Computed values

crystal, space group, system, functional, remark, isotropic ⁶⁹Ga hyperfine coupling a [MHz], axial ⁶⁹Ga hyperfine coupling b (A∥ = a + 2b) [MHz]
beta-gallium sesquioxide, -, "complex of a Sn atom occupying a Ga lattice site and a C atom occupying an O lattice site, charge 0, spin 1/2, on the Ga site with 6 O at a mean 2.00 Å and the O site with 3 Ga at a mean 1.87 Å, about Cs symmetry, nucleus: Ga with 3 O at 1.86 to 1.89 Å and 1 C at 1.87 Å, 1.87 Å from the atom with the most spin, mean of 2 alike", HSE, this charge is never the stable one; the isotropic part lacks core polarization, -170, 5.71
zinc-blende GaAs, F-43m, "Ga on As's site next to O on As's site, charge 0, spin 1/2, about C1 symmetry, nucleus: Ga with 3 As at 2.44 to 2.49 Å and 1 Ga at 2.50 Å, 2.5 Å from the atom with the most spin", DD-PBE0 on HSE06 geometries, the isotropic part lacks core polarization, 408, 52.0
wurtzite gallium mononitride, #186, "Ru atom occupying a Ga lattice site, charge 0, spin 1/2, about Cs symmetry, nucleus: Ga with 4 N at 1.91 to 1.95 Å, 3.25 Å from the atom with the most spin, mean of 2 alike", PBEsol on HSE06 geometries, the isotropic part lacks core polarization, 51.1, 3.06
alpha-aluminum(III) oxide, -, "complex of a Ge atom occupying an Al lattice site and a Ga atom occupying an Al lattice site, charge 0, spin 1/2, about C3 symmetry, nucleus: Ga with 6 O at 1.90 to 2.05 Å, part of the defect, 2.79 Å from the atom with the most spin", HSE, this charge is never the stable one; the isotropic part lacks core polarization, -9.23, 0.53